crystal	symmetry	case	theory	remark	result
cubic Au	Fm-3m, cubic	pair made of a substitutional rhenium impurity and a lattice vacancy, in the lowest form on its migration path	PBEsol	-	m_loc (solute) 1.0 Bohr magnetons; change in total magnetic moment due to the defect 1.5 Bohr magnetons
amorphous In-Ga-O with In:Ga = 1:1	-	O atom (bonded to 2 In and 1 Ga; 3.41 Å from the defect) at an O vacancy holding two H (charge 0; as two H on metals; the missing O was bonded to 3 In and 1 Ga; nearest metals In at 1.9 Å, In at 2.1 Å, Ga at 2.4 Å, In at 2.5 Å and In at 3.9 Å)	r2SCAN	not checked against measurements; a learned potential made the glass; with the core hole its sign may differ	O 1s XPS binding energy shift (initial-state approximation) referenced to the mean of all O sites in the defect-free film -0.32 eV; initial-state oxygen 1s core-electron binding energy minus that of the same atom without the defect -0.15 eV